amorphous In-Zn oxide (In:Zn = 1:2), O atom (neighbours Zn at 1.87 Å (which has 3 O), Zn at 1.99 Å (4 O), Zn at 2.00 Å (4 O), Zn at 2.03 Å (4 O); 2.8 Å from the defect) at an O vacancy (charge +2; the missing O was bonded to 1 In and 3 Zn; nearest metals Zn at 1.6 Å, Zn at 2.2 Å, Zn at 2.2 Å, In at 3.2 Å and In at 3.3 Å) by r²SCAN ΔSCF (remark: not checked against measurements; a learned potential made the glass; includes a lasting rearrangement of the glass; without the cell's charged background, about 0.2 eV higher per unit of positive charge) → core-level O 1s binding-energy shift (relative to its element's mean in the defect-free film) 1.01 eV
SiH$_{2}$I$_{2}$ on the Si-terminated (111) surface of NiSi$_{2}$ precovered with 6.1 I/nm², A = 1.15 nm² by RPBE//rev-vdW-DF2 (remark: the same calculation in rev-vdW-DF2 missed its lab check on clean surfaces) → adsorption energy (negative if bound) 0.40 eV, change in adsorption energy from the clean surface (positive if weaker) 0.15 eV